optPBE-vdW predicts that ScNi2 [Fd-3m] (remark: without LO-TO splitting) has an ω_max(Γ) of 320 cm^-1.

PET-OMAD-S (machine-learned potential) predicts that Zr5SnN8 [F-43m] (remark: without LO-TO splitting) has an ω_max(Γ) of 763 cm^-1.

DFT-r2SCAN predicts that orthorhombic Li5AgCu [Imm2] (remark: without LO-TO splitting) has an ω_max(Γ) of 403 cm^-1.

DFT-PBEsol gives monoclinic H8NC3Cl [P21/c] (+2.4% uniaxial strain along [010], other dimensions held) (remark: without LO-TO splitting) an ω_max(Γ) of 3001 cm^-1.